Calculated properties

r²SCAN with a full core hole predicts that an O atom (neighbours Ga at 1.80 Å (which has 4 O), Zn at 1.87 Å (4 O), In at 2.20 Å (6 O); 3.53 Å from the defect) at an O vacancy (charge 0; the missing O was bonded to 1 Ga and 2 Zn; nearest metals Zn at 1.8 Å, Zn at 2.4 Å, Ga at 3.5 Å, Zn at 3.6 Å and Zn at 3.6 Å) in amorphous-phase InGaZnO4 (remark: such values missed their lab check; a learned potential made the glass; it may ionize in a larger cell; includes a lasting rearrangement of the glass) has a shift of the onset of the O K-edge absorption (relative to the same atom without the defect) of -0.30 eV and a shift of the centroid of the O K-edge absorption (relative to the same atom without the defect) of 0.27 eV.